Crystal, Symmetry, System, Functional, Remark, log10 of the equilibrium concentration of dissolved O in atoms per host atom at 100 °C, log10 of the equilibrium concentration of dissolved O in atoms per host atom at 400 °C, log10 of the equilibrium concentration of dissolved O in atoms per host atom at 800 °C
VC, Fm-3m, "interstitial O, O takes a site of C and pushes that atom out, under 1 bar each of H2O and H2, if no compound forms", r2SCAN+rVV10 on rescaled r2SCAN geometries, "not checked against measurements; run without spin, though r2SCAN would give the crystal moments", -34.7, -19.8, -12.7
trigonal Nb₂N (diniobium nitride), P-31m, "Oᵢ center, at 1 bar O₂, assuming no compound formation", r2SCAN, "not checked against measurements; beyond the dilute limit, so only a formal value", 30.8, 14.7, 7.3